DFT results

Compound & Symmetry & System & Method & Remark & Result \\
\hline
ZrTi2N & Cmmm & Hf substituting for Ti, 1 in 18 & r²SCAN & - & density of states N(E) averaged over approximately EF ± 0.4 eV 0.549 states/eV per atom \\
FeCo2PtNi4 & Pmmm & neutral Ni vacancy defect (next to 4 Co, 4 Fe and 4 Ni), simulation box of 32 atoms & GGA-PBEsol & - & density of states N(E) averaged over approximately EF ± 0.4 eV 1.167 states/eV per atom; spin polarization ratio near the Fermi energy -54.62 %; total spin moment per cell 36.31 μ_B; maximum site-projected spin moment 2.753 μ_B \\
NbWMo2Se8 & Cm & - & HSE & - & density of states N(E) averaged over approximately EF ± 0.4 eV 0.235 states/eV per atom \\
Mn2RhAuSb2 & P-4m2 & - & PBEsol+SOC & doubtful & density of states N(E) averaged over approximately EF ± 0.4 eV 0.312 states/eV per atom \\
Pt4Cu3 & R3 & - & r²SCAN+D3(BJ) & - & density of states N(E) averaged over approximately EF ± 0.4 eV 0.748 states/eV per atom \\
Ta8Nb2C7S & Cm & close dopant pair & HSE & - & density of states N(E) averaged over approximately EF ± 0.4 eV 0.276 states/eV per atom \\
NbMo2Pt & P4_2/mmc & Ta-for-Mo substitution, 1/16 substitution & GGA-PBEsol & - & density of states N(E) averaged over approximately EF ± 0.4 eV 1.077 states/eV per atom \\
VPtGa & Cmcm & - & HSE & - & density of states N(E) averaged over approximately EF ± 0.4 eV 0.275 states/eV per atom; maximum site-projected spin moment 2.162 μ_B \\
InSb-IV & Cmcm & Bi substituting for In (site 2 of 2), 1 in 12 & vdW-DF-cx & - & density of states N(E) averaged over approximately EF ± 0.4 eV 0.379 states/eV per atom \\
TiNi3Zn2 & P-3m1 & Mg-for-Zn substitution (site 1 of 3), 1/12 substitution & HSE & - & density of states N(E) averaged over approximately EF ± 0.4 eV 0.506 states/eV per atom \\
L12 NbRu3 & - & Ir-for-Nb substitution, 1/8 substitution & r²SCAN+rVV10 & - & density of states N(E) averaged over approximately EF ± 0.4 eV 0.993 states/eV per atom \\
Ba2RhAgN & P4/mmm & - & r²SCAN & - & density of states N(E) averaged over approximately EF ± 0.4 eV 0.388 states/eV per atom; modulus of rigidity (Hill average) 28.35 GPa; isotropic Young's modulus in the Voigt–Reuss–Hill (VRH) scheme 73.54 GPa; C11 95.10 GPa; C12 23.00 GPa; C13 28.73 GPa \\